Q: What does ωB97M-V/SMD//B3LYP-D4 with no outer waters give for the triply charged cation [Ga(C6H5N3)2(H2O)4]³⁺ in water (octahedral, singlet, ligand bound by 2 ring N, protonated at ring N ×2; ligand, in any protonation state: benzotriazole)?
A: The Wiberg bond order from Ga to the ligand's ring N is 0.46 and the Wiberg bond order from Ga to water is 0.39.